DFT results

Task: estimate the HSE06 + SOC result for a Zn₀.₀₆₂₅Mg₀.₉₃₇₅S₀.₄₃₇₅Se₀.₅₆₂₅/In₀.₈₁₂₅Al₀.₁₈₇₅As₀.₁₂₅P₀.₈₇₅ heterostructure grown on ZnS₀.₃₇₅Te₀.₆₂₅(110) (remark: this method failed a lab check: barrier for electrons).
Answer: barrier height for electrons going from Zn₀.₀₆₂₅Mg₀.₉₃₇₅S₀.₄₃₇₅Se₀.₅₆₂₅ to In₀.₈₁₂₅Al₀.₁₈₇₅As₀.₁₂₅P₀.₈₇₅ -0.422 eV

Q: What does dielectric-dependent PBE0 give for the interface between amorphous La₀.₈Be₀.₂O₁.₀₂N₀.₂₅ and 1L WS₂ (remark: a learned potential made the glass; this method failed its lab check)?
A: The computed dielectric film band gap (Eg) is 3.523 eV.

Q: What does r2SCAN meta-GGA give for a substitutional Bi impurity (As or P site) at the In₀.₅Ga₀.₅As/InP(001) interface (impurity sheet density 1.43×10¹⁴ cm⁻²)?
A: The ΔE (substituting for P in bulk InP, relative to the main interface site) is 0.07 eV, the energy at the P site in the sixth atomic layer of InP relative to the main interface site is 0.07 eV, the ΔE vs. main interface site (P site, InP atomic layer 4) is 0.07 eV, the energy difference ΔE (P site in the 2nd InP atomic plane minus main interfacial site) is 0.03 eV, the energy of the As-site substitutional defect in the first atomic layer on the In₀.₅Ga₀.₅As side, relative to the primary interface site is 0.00 eV and the ΔE (substituting for As in bulk In₀.₅Ga₀.₅As, relative to the main interface site) is -0.04 eV.

Task: estimate the r2SCAN+rVV10 with HSE06 band edges result for monolayer PdSe₂ stacked on monolayer MoSe₂.
Answer: barrier height for electrons going from MoSe₂ to PdSe₂ 0.129 eV

Q: What does r2SCAN+rVV10 give for a B2 YAg (110)/c-BN (110) junction?
A: The minimum atom–atom distance between film and substrate is 2.43 Å and the dipole potential step across the interface is -1.61 eV.

Q: What does r2SCAN+rVV10 with HSE06 band edges give for I41md NbP(101) on I41/amd ZrSiO4(100) (remark: this method failed a lab check: a barrier's change between two metals on one substrate)?
A: The n-type Schottky barrier is 1.88 eV and the p-type Schottky barrier is 4.61 eV.

Task: estimate the r2SCAN with hybrid band edges result for the interface between amorphous Ti₀.₇Ta₀.₃O₁.₅₆N₀.₃₉ and GaN (remark: a learned potential made the glass).
Answer: hole injection barrier 0.157 eV

Task: estimate the r2SCAN+rVV10 result for a tetragonal YSi₂ (001)/tetragonal TmOI (001) junction (remark: this method failed a lab check: work of separation).
Answer: interfacial work of separation 0.34 J/m2

Task: estimate the r2SCAN+rVV10 result for a tetragonal Zr₃GeO₈ (101)/trigonal Si₃N₄ (101̄0) junction.
Answer: interfacial work of separation 2.62 J/m2, minimum atom–atom distance between film and substrate 1.57 Å and dipole potential step across the interface 0.21 eV

Task: estimate the r2SCAN+rVV10 result for the La₂SiO₅ (100) (X1 oxyorthosilicate structure)–CuPd (110) interface.
Answer: equilibrium interfacial distance d0 2.29 Å

Q: What does r2SCAN+rVV10 with HSE06 band edges give for L12 NbRh₃ (111) on rhombohedral MgPSe₃ (0001) (remark: this method failed a lab check: a barrier's change between two metals on one substrate)?
A: The n-type Schottky barrier is 1.61 eV and the p-type Schottky barrier is 1.40 eV.

Q: What does r2SCAN+rVV10 give for a MAX-phase Ti₂GaN (101̄0)/hexagonal AgCoO₂ (101̄2) junction?
A: The minimum atom–atom distance between film and substrate is 1.92 Å and the dipole potential step across the interface is -0.53 eV.